DFT results

Within HSE06 hybrid DFT, P at the O position in β-gallium oxide (O site with Ga coordination number 4 and average bond distance 2.01 Å, supercell moment 1 μB for charge +4, 0 μB for charge +3) (remark: it has rearranged away from the named sites; one charge is never the lowest (negative U); the same atoms are lower as another defect; an unsure charge correction; the host also self-traps holes; such energies were too low in their lab check) is found to have a vertical emission energy if radiative (hole capture at charge +3) of 0.27 eV and a vertical photoionization energy (hole release from charge +4) of 3.46 eV.

Within RPBE on r2SCAN geometries, an Be atom inserted into amorphous Ni₅₀Ta₅₀ (initial guess: largest voids, structure relaxed, mean across sites) (remark: the same calculation in r2SCAN missed its lab check; a learned potential made the glass; single hops understate the barrier to diffusion) is found to have a barrier of the easiest single hop of 1.16 eV.

substitutional Cl on an Mo site at the coincidence interface between tetragonal MoSi₂(110) and Ru(0001) (areal solute density 1/1.24 nm⁻², commensurate 7:19 surface cells, θ = 4.2°, ε(Ru) = 1.6%, 1.3%) was studied in r2SCAN meta-GGA (remark: this method missed its lab check; an idealized interface, with no sites tried inside the Ru; the conductor would break within itself first), where its Rice-Wang change in the work of separation per solute atom (negative if embrittling) (solute on the MoSi2 fracture surface) equals -3.51 eV and its change in the work of separation per area (solute on the MoSi2 fracture surface) equals -0.45 J/m².

Within HSE06 on r2SCAN+rVV10 geometries, a freestanding HfO₂ membrane with (-111) faces and 3 cation layers, derived from the monoclinic P21/c polymorph (each surface carrying 4 added H₂O per 44 Å²) (remark: not checked against measurements; some molecules are loosely bound and turn easily; sensitive to the arrangement of H; the k-mesh can miss a band edge) is found to have an electron affinity (from the bulk band edge, mean of both faces) of 0.55 eV.

Ca on Al's site next to Li on Al's site in wurtzite AlN in P63mc (charge 0, spin 1/2, about C1 symmetry, nucleus: Al with 4 N at 1.84 to 1.99 Å, 1.99 Å from the atom with the most spin) was studied in HSE06 hybrid DFT, where its quadrupole coupling eQVzz/h of ²⁷Al equals 9.83 MHz, its field-gradient asymmetry η equals 0.69, its net spin on the atom (in its Voronoi cell) equals 0.006 electrons, its net p spin on the atom (in its PAW sphere) equals 0.001 electrons and its net d spin on the atom (in its PAW sphere) equals 0.003 electrons.

Within rev-vdW-DF2, the band of the bend of CH bonded to two C and Hf (the 5th highest in wavenumber of 5 such; 3 modes per cell) at the reacting site after the step O-Hf(C5H5)(NMe2)(OH)* + H2O → O-Hf(C5H5)(OH)2* + HNMe2 (earlier: HfCp(NMe2)3 binds at O-H and loses NMe2 as HNMe2, then H2O replaces the grafted group's NMe2 with OH, releasing HNMe2) on (101) surface of α-cristobalite SiO₂ with 4.9 Q³ silanols/nm² (cell covering 1.6 square nanometres) (remark: not checked against measurements; the product may have lower forms) is found to have an infrared intensity (per cell, field normal to the surface) of 64 km/mol.

Within r2SCAN+rVV10, SiF₄ on clean Ta(110) (molecularly adsorbed at 0.81 per nm²) (remark: at best metastable, as a reacted form is lower in r2SCAN+rVV10) is found to have a shortest bond from adsorbate F to surface Ta of 2.17 Å and a largest change in Si-F bond length on adsorption of 0.205 Å.

Within rev-vdW-DF2, the band of the twist of CH2 bonded to two C (one mode per cell) at the reacting site after the step O-H* + Si(nPr)Cl3 → O-Si(nPr)Cl2* + HCl on hydroxylated α-Al₂O₃(0001) (15.3 bridging OH/nm²) (cell covering 1.4 square nanometres) (remark: such values missed their lab check in r2SCAN+rVV10; the product may have lower forms) is found to have a harmonic wavenumber of 1285 cm-1.

An O atom (neighbours Ga at 1.83 Å (which has 4 O), Zn at 1.97 Å (5 O), In at 2.05 Å (5 O); 3.6 Å from the defect) at an O vacancy (charge 0; the missing O was bonded to 2 Ga and 2 Zn; nearest metals Ga at 1.3 Å, Zn at 1.8 Å, Zn at 2.0 Å, Ga at 2.4 Å and Ga at 3.2 Å) in non-crystalline In–Ga–Zn oxide with [In]:[Ga]:[Zn] = 1:2:1 was studied in r2SCAN meta-GGA (remark: not checked against measurements; a learned potential made the glass; includes a lasting rearrangement of the glass; with the core hole its sign may differ), where its initial-state O 1s binding-energy shift (relative to its element's mean in the defect-free film) equals 0.21 eV and its initial-state O 1s binding-energy shift (relative to the same atom without the defect) equals 0.23 eV.

Within r2SCAN meta-GGA, an O atom (bonded to 2 In and 2 Ga; 2.65 Å from the defect) at interstitial H (charge +1; as a hydroxyl; nearest metals In at 2.5 Å, Ga at 2.5 Å, Ga at 2.7 Å, Ga at 3.1 Å and Ga at 3.1 Å) in non-crystalline In-Ga oxide of metal composition In:Ga = 1:1 (remark: not checked against measurements; a learned potential made the glass; includes a lasting rearrangement of the glass; without the cell's charged background, about 0.2 eV higher per unit of positive charge; with the core hole its sign may differ) is found to have an initial-state O 1s binding-energy shift (relative to its element's mean in the defect-free film) of 0.26 eV and an initial-state O 1s binding-energy shift (relative to the same atom without the defect) of 0.11 eV.

Within r2SCAN-D4//ωB97X-D3(BJ), an intermediate of the gas-phase ligand exchange MgCp2 + Al(CH3)3 → Mg(CH3)Cp + Al(CH3)2Cp (singlet spin state, old bonds retained alongside the new) (remark: not checked against measurements) is found to have an enthalpy at 298 K relative to the separated reactants of -40.6 kJ/mol.

Within RPBE//rev-vdW-DF2, the reaction Ni(tmeda)Cl2* + Al* → Ni(tmeda)Cl* + AlCl* on Ni(111) (tmeda: tetramethylethylenediamine) (remark: no saddle was found on the path; further bonds break past the saddle) is found to have an energy of the proposed path's top above the separately adsorbed reactants of 0.10 eV.

the reaction AlH3(N(CH3)3)* → AlH3* + N(CH3)3* on Rh(111) precovered with 1.9 acac per nm² (1.57 nm² cell, acac: acetylacetonate) was studied in harmonic transition-state theory on optB88-vdW//rev-vdW-DF2 (remark: the same calculation in rev-vdW-DF2 missed its lab check on clean surfaces' barriers; it may split as it lands; the barrier may be too high, as the path starts above the reactants' lowest state; only an estimate, as no saddle converged; may be too fast, as any rise to the separated fragments isn't counted), where its log10 of the forward rate constant in s⁻¹ (200 °C) equals -10.4, its log10 of the forward rate constant in s⁻¹ (300 °C) equals -6.3 and its log10 of the forward rate constant in s⁻¹ (400 °C) equals -3.4.

Cl on O's site in amorphous In-Ga-Zn oxide (In:Ga:Zn = 5:1:3) (at an O site originally bonded to Zn at 2.10 Å, In at 2.10 Å, In at 2.12 Å, In at 2.33 Å) was studied in DD-PBE0 (remark: a learned potential made the glass; not checked against measurements; one site in one model; includes a lasting rearrangement of the glass), where its Fermi level, counted upwards from the conduction band minimum, at which the ion takes two electrons and parts into a neutral O vacancy and a distant ion (charge +1) equals 0.63 eV.

An ordered monolayer of the phosphonic acid C6H6F9O3P (R-PO(OH)2 → RPO3H* + H*, R = 1H,1H,2H,2H-perfluorohexyl, H* on a surface anion) on bare monoclinic ZrO2(-111) was studied in rev-vdW-DF2 (remark: this kind of calculation missed its lab check; at one density or more, protons moved, so the layer isn't quite the equation's product), where its packing density with the lowest energy per molecule (out of 2.25 and 3.38) equals 2.25 molecules/nm².

Within r2SCAN meta-GGA, an In atom (bonded to 5 O at 2.06 to 2.34 Å) in non-crystalline In-Zn oxide of metal composition In:Zn = 2:1 (quenched, defect-free, sample ID 3) (remark: such values missed their lab check, which had only other elements; a learned potential made the glass) is found to have a quadrupole coupling C_Q of ¹¹⁵In of -240 MHz and a field-gradient asymmetry η of 0.33.

Within r2SCAN meta-GGA, a Ga atom (bonded to 6 O; to 5 O without the defect; 2.58 Å from the defect) at two interstitial H from a split H2 (charge 0; as one H on metal and a hydroxyl; the metals nearest to either H are In at 1.8 Å, Ga at 2.6 Å, In at 2.7 Å, In at 2.7 Å and In at 2.8 Å) in non-crystalline In-Ga oxide of metal composition In:Ga = 2:1 (remark: not checked against measurements; a learned potential made the glass; with the core hole its sign may differ) is found to have an initial-state Ga 1s binding-energy shift (relative to its element's mean in the defect-free film) of 0.35 eV and an initial-state Ga 1s binding-energy shift (relative to the same atom without the defect) of -0.17 eV.

Within PBEsol ΔSCF on r2SCAN+rVV10 geometries, a C atom (in C8H21HfO4; bonded to 3 H and C; C-C 1.51 Å) of reacted Hf(OEt)4 (turned into C8H21HfO4 (with H from the slab, on Ru)) on Ru(0001) with 1 ML of H in fcc sites (adsorption density 0.63 nm⁻²) (remark: its lab check passed, but had no case like this; other products may be lower; the hole is probably overscreened in this small cell) is found to have a core-level C 1s binding energy (from the Fermi level, calibrated to one measured line) of 285.35 eV.

Si–Si oxidation by ClO⁻(aq) in silicon modeled as the SiHF₂-SiH₃ cluster (3 additional explicit water molecules, 1 M etchant, stepwise oxidation) was studied in LC-ωPBE-D3(BJ)/SMD//B3LYP-D4 (remark: this method missed its lab check; another path, with a much lower barrier, may be taken instead; a deeper minimum may come first, from which it would be higher; rough, as its top isn't a saddle; only the oxidant's O transfer was searched, and its Cl transfer may be much faster), where its Gibbs energy barrier at 25 °C (largest rise from the reactants or any minimum reached first) equals 41.0 kJ/mol and its log10 of the Eyring rate per bond in s⁻¹ (25 °C, 1 mol/L of etchant) equals 5.6.

An O atom (bonded to 3 Al at 1.78 to 2.08 Å; 1.9 Å from the defect's centre; 2.5 Å into the amorphous Al2O3 from the interface at the C face (000-1) of 4H-SiC) at an O vacancy (charge +2; 2.1 Å into the amorphous Al2O3 from the interface at the C face (000-1) of 4H-SiC) in a stack of Al₂O₃/4H-SiC(0001) interface was studied in HSE06 ΔSCF (remark: atoms' shifts narrowly missed their lab check; one small model of the interface; includes a wider rearrangement of the stack), where its core-level O 1s binding-energy shift (relative to the mean line inside the amorphous Al2O3 without the defect) equals 0.24 eV.

the third transition state in the aqueous cleavage of the Si-O bond of Si(OH)3-OGa(OH)2(H2O) (a cluster model of a silicate of Ga) by HF with H3O⁺ (3 further explicit waters, etchant at 1 mol/L, its parts already together, associative path; at this point: H transfer) was studied in B3LYP-D4/C-PCM, where its Si-O distance (bond to the leaving group) equals 1.680 Å and its magnitude of the imaginary frequency equals 502 cm-1.

Within PBE0-D3(BJ)/SMD//B3LYP-D4 with no outer waters, the aqueous conversion of [RuO(C2O4)(H2O)3] (octahedral, triplet, ligand bound by 2 carboxyl O) to [Ru(C2O4)(OH)2(H2O)] (trigonal bipyramidal, singlet, ligand bound by 2 carboxyl O) (balanced by liquid water; ligand, in any protonation state: oxalate) (remark: not checked against measurements) is found to have a standard Gibbs energy change at 25 °C of 23.3 kJ/mol.

A free-standing (110) slab, 0.7 nm thick, of niobium in Im-3m (3 atomic layers thick, top surface covered by an ordered hydrogen overlayer at 6.4 atoms nm⁻²) was studied in r2SCAN meta-GGA (remark: this method missed its lab check on elements' work functions), where its work function (mean of the top and bottom faces) equals 4.44 eV.

Within transition-state theory on r2SCAN+rVV10, the reaction Hf-O + NH3 → Hf-NH2 + H-O of one molecule with one Hf-O bond in La₂Hf₂O₇ (amorphous) (for cleavage of one typical Hf–O bond of length 2.02 Å, Hf center bound to 6 O, departing O bound to 2 Hf and 1 La, angles at O of 104° and 138° to the bond) (remark: not checked against measurements; a learned potential made the glass; other bonds change too; includes the molecule's move from another atom, where it may react more easily; the attacked bond doesn't fully break; no tunnelling or back reaction) is found to have a log10 of the prefactor in s⁻¹ (including the zero-point term, 25 °C) of 15.4, a log10 of the prefactor in s⁻¹ (including the zero-point term, 400 °C) of 14.1 and a log10 of the prefactor in s⁻¹ (including the zero-point term, 900 °C) of 13.8.

The reaction La(OiPr)3* → La vacancy + La(OiPr)3(g) at a top La atom (originally bonded to 9 F) on (0001)-oriented LaF₃ surface (simulation cell with a 1.33 nm² cross-section parallel to the surface) was studied in r2SCAN+rVV10 (remark: not checked against measurements), where its desorption energy of the etch product equals 7.03 eV.

Within r2SCAN ΔSCF on r2SCAN+rVV10 geometries, a surface Co atom (bonded to H and 9 Co, and to C of the adsorbate; level with the adsorbate-free surface's top heavy atom) beside intact adsorbed CoCp2 on bare (0001)-oriented cobalt surface (adsorption density 1.19 nm⁻²) (remark: its lab check passed, but had no case like this; partly dissociated, with a bond stretched by over 18%; its calibration, in a metal, may not carry over; at best metastable, as a reacted form is lower; about the mean of a spin-split line) is found to have a core-level Co 2p3/2 binding energy (from the Fermi level, calibrated to one measured line) of 778.33 eV.

a freestanding Hf₀.₅Zr₀.₅O₂ membrane with (-111) faces and 6 cation layers, derived from the monoclinic P21/c polymorph (Hf and Zr in alternate planes, with 2 H2O taken up on each face, doped with 1 Si for Hf per 44 Å² cell, dopants in the second cation layer at the face with the higher vacuum level before doping) was studied in one-shot HSE06 on r2SCAN+rVV10 orbitals and geometries (remark: not checked against measurements), where its solution energy (taking up α-cristobalite and giving off monoclinic HfO2) equals 1.854 eV per Si.

Within rev-vdW-DF2, the dissociation step *Mo(CH₂CHCHCH₂)(CH₂CHCCH₂) → *Mo(CH₂CHCHCH₂) + *CH₂CHCCH₂ on the (110) facet of Mo is found to have a Mo-C distance in the transition state (breaking bond) of 2.54 Å, a magnitude of the transition state's imaginary frequency (rigid slab) of 224 cm-1, a net Bader charge on the adsorbate in the transition state of -2.17 e and a zero-point correction to the forward barrier of -0.03 eV.

Within r2SCAN with HSE06 band edges, an interstitial N atom in ordered In₀.₅Al₀.₅P in P-4m2 (remark: a lower state may be missing) is found to have a transition level above valence band (+1/0) of 0.43 eV, a transition level below conduction band (+1/0) of 1.84 eV, a transition level above valence band (0/-1) of 1.06 eV and a transition level below conduction band (0/-1) of 1.21 eV.

Within HSE06 hybrid DFT, a regular O atom (as a self-trapping site) near the interface of amorphous HfO2 on amorphous SiO2 (layer: amorphous HfO₂, distance from interface 2: 4.6 Å, bonded atoms: 2 Hf) (remark: one site in one model; a metastable level; the glass itself may hold the carrier; this method missed its lab check) is found to have a transition level above valence band of amorphous HfO2 (+1/0) of 0.42 eV, a transition level below conduction band of amorphous HfO2 (+1/0) of 5.14 eV, a transition level above valence band of amorphous SiO2 (+1/0) of 0.96 eV and a transition level below conduction band of amorphous SiO2 (+1/0) of 6.51 eV.

Bi at the As position in ordered AlSb₀.₇₅As₀.₂₅ in P-43m (chemically ordered alloy) was studied in DD-RSH-CAM, where its only stable charge equals 0.00 e.

Within r2SCAN+rVV10, hydroxylated tetragonal SrTiO₃(001) (SrO termination, reconstructed) with Sr-Sr bridging OH and lattice OH, after adsorbing 1.7 HF per nm² (simulation cell with a 1.21 nm² cross-section parallel to the surface) (remark: from a provisional projection) is found to have a mean F-Sr ICOHP (added F bonded to 2 Sr) of -0.96 eV and a mean F-Sr bond order ICOBI (added F bonded to 2 Sr) of 0.11.